DFT results

Compound	Symmetry	System	Functional	E_form [eV]
Sn₃Al₂Zn₃N₈	P4̄	neutral Sn vacancy (site 2 of 2), 32-site supercell, all Δμ = 0 relative to the elemental phases	PET-OMat-S+D3(BJ) (machine-learned potential)	6.8
palladium silicide (Pd₂Si)	P4/nmm	neutral Pd-on-Si antisite, 24-atom supercell, Si-rich conditions	DFT-PBEsol	3.9